Simulation summary

Sr₃Sc₂O₅I₂ (space group Cmcm); r²SCAN+rVV10 (remark: or more); largest principal value of the conduction-band effective mass tensor: 50 m_0; hole effective mass in the heaviest direction: 50 m_0